Calculated properties

| formula | case | theory | remark | Ru 3d5/2 BE (vs. E_F, one-point calibration to experiment) [eV] | Ru 3d5/2 core-level shift with respect to the substrate line [eV] | initial-state contribution to the Ru 3d5/2 core-level shift relative to the substrate peak [eV] | Ru 3d5/2 final-state shift vs. the substrate line [eV] |
|---|---|---|---|---|---|---|---|
| 1 ML H(fcc)/Ru(0001) | surface Ru atom (bonded to 4 H and 9 Ru; 0.1 Å above the adsorbate-free surface's top heavy atom) beside reacted Cl2 (split into 2 × Cl (on Ru)), coverage 0.99 per nm² | r2SCAN ΔSCF on r2SCAN+rVV10 geometries | other products may be lower | 279.96 | -0.03 | -0.15 | 0.12 |